At the DFT (LDA) level, trigonal MoWTe4 in P-3m1 (-0.8% biaxial strain parallel to (0001)) shows a harmonic average of the effective mass of holes over crystal directions of 0.576 m0.
According to DFT-r2SCAN, trigonal Al5GaP3As3 in P3m1 (+1% biaxial strain parallel to (0001)) has a harmonic average of the effective mass of holes over crystal directions of 0.307 m0, an E_strain of 2.474 meV/atom and a mean in-plane stress (negative in compression) of 1.803 GPa.
At the DFT-PBEsol level, orthorhombic PbCs2S3 in Cmcm (remark: doubtful) shows a harmonic average of the effective mass of holes over crystal directions of 0.778 m0.
According to DFT-PBEsol, cubic Li3Bi in Fm-3m (-0.75% uniaxial strain along [111]) has a harmonic average of the effective mass of holes over crystal directions of 0.189 m0, an E_strain of 0.409 meV/atom and a uniaxial stress (tension positive) of -0.681 GPa.
According to DFT-r2SCAN, tetragonal AgKO in I4/mmm (remark: doubtful) has a harmonic average of the effective mass of holes over crystal directions of 3.334 m0.
At the DFT (LDA) level, hexagonal SnO2 in P63/mmc (remark: doubtful) shows a harmonic average of the effective mass of holes over crystal directions of 3.334 m0.
At the mBJ level, GaAl2B2As5 in Imm2 (-3% uniaxial strain along [100], other dimensions held) shows a harmonic average of the effective mass of holes over crystal directions of 0.298 m0.
According to DFT-r2SCAN, rhombohedral AlGa3O6 in R3 has a harmonic average of the effective mass of holes over crystal directions of 1.492 m0, a modulus of rigidity (Hill average) of 115.7 GPa, an isotropic Young's modulus in the Voigt–Reuss–Hill (VRH) scheme of 299.0 GPa, an elastic stiffness coefficient c11 of 432.2 GPa and an elastic stiffness coefficient c12 of 182.4 GPa.
According to PBE+D3(BJ), monoclinic Bi4S3Te3 in Cm (+2.4% biaxial strain parallel to (100)) has a harmonic average of the effective mass of holes over crystal directions of 0.357 m0, an E_strain of 7.450 meV/atom and a mean in-plane stress (negative in compression) of 1.664 GPa.
At the DFT-PBEsol level, rhombohedral AlGa5N6 in R3 shows a harmonic average of the effective mass of holes over crystal directions of 0.472 m0.
According to rev-vdW-DF2, triclinic Al2Ge4O11 in P-1 (+1% axial strain in the [010] direction) has a harmonic average of the effective mass of holes over crystal directions of 3.258 m0, an E_strain of 0.372 meV/atom and a uniaxial stress (tension positive) of 0.979 GPa.
According to DFT (LDA), YSc2Ga2N5 in R3m has a harmonic average of the effective mass of holes over crystal directions of 0.659 m0.
According to mBJ, ZrSi2GeO8 in P-1 has a harmonic average of the effective mass of holes over crystal directions of 1.899 m0.
At the GLLB-SC level, an ultrathin sheet of InF shows a harmonic average of the effective mass of holes over crystal directions of 0.674 m0.
At the DFT (LDA) level, GaIn3O6 in R3 (remark: doubtful) shows a harmonic average of the effective mass of holes over crystal directions of 1.706 m0.
According to rev-vdW-DF2, cubic RuO4 (P = 2 GPa) has a harmonic average of the effective mass of holes over crystal directions of 3.364 m0.
At the DFT-PBEsol level, Na2SnAs2 in Ibam (remark: doubtful) shows a harmonic average of the effective mass of holes over crystal directions of 0.333 m0.
According to DFT-PBE, SrCaZr2O6 in Imm2 (remark: doubtful) has a harmonic average of the effective mass of holes over crystal directions of 2.217 m0.
According to DFT-PBE, orthorhombic PbSi3O8 in Cmmm has a harmonic average of the effective mass of holes over crystal directions of 1.532 m0.
According to BLYP, orthorhombic NbPb2ScO6 in Amm2 has a harmonic average of the effective mass of holes over crystal directions of 0.636 m0.
At the revPBE level, tetragonal Ti2SrBaO6 in P4mm (+1.6% axial strain in the [110] direction) (remark: doubtful) shows a harmonic average of the effective mass of holes over crystal directions of 1.169 m0.
At the DFT (LDA) level, tetragonal SnHfPb2O6 in P4/mmm (remark: doubtful) shows a harmonic average of the effective mass of holes over crystal directions of 1.666 m0.
According to DFT-PBE, orthorhombic Zr3HfO8 in Amm2 (-0.5% biaxial strain parallel to (001)) has a harmonic average of the effective mass of holes over crystal directions of 1.281 m0, an E_strain of 1.111 meV/atom and a mean in-plane stress (negative in compression) of -2.731 GPa.
According to DFT-r2SCAN, tetragonal HfBaO2S in P4/mmm (remark: doubtful) has a harmonic average of the effective mass of holes over crystal directions of 1.664 m0.
At the DFT-PBEsol level, GaCdInO4 in R3m (at 7.5 GPa) (remark: doubtful) shows a harmonic average of the effective mass of holes over crystal directions of 1.082 m0.
At the PBE+D3(BJ) level, tetragonal MgSnO2 in P4mm (remark: doubtful) shows a harmonic average of the effective mass of holes over crystal directions of 1.685 m0.
According to GFN1-xTB (tight binding), MoSSe in P63mc (+1.6% uniaxial strain along [1-100]) (remark: doubtful: it relaxed to a cell whose proportions differ from the given one's by over 8%) has a harmonic average of the effective mass of holes over crystal directions of 1.296 m0, an E_strain of 1.860 meV/atom and a uniaxial stress (tension positive) of 1.927 GPa.
At the DFT-PBE level, tetragonal PdRb2Br4 in P4/mmm (remark: doubtful) shows a harmonic average of the effective mass of holes over crystal directions of 4.889 m0.
At the DFT (LDA) level, orthorhombic LiGePO5 in Pnma (remark: doubtful) shows a harmonic average of the effective mass of holes over crystal directions of 2.438 m0.
At the GLLB-SC level, trigonal Sn3SiGe5C9 in P31m (-2% biaxial strain parallel to (0001)) shows a harmonic average of the effective mass of holes over crystal directions of 0.420 m0.
According to DFT (LDA), rhombohedral ZnCaO2 in R3m (ordered, space group R3m, 38% unlike pairs) (remark: doubtful) has a harmonic average of the effective mass of holes over crystal directions of 1.092 m0.
At the DFT-r2SCAN level, rhombohedral GaScMg3O6 in R3m shows a harmonic average of the effective mass of holes over crystal directions of 1.298 m0.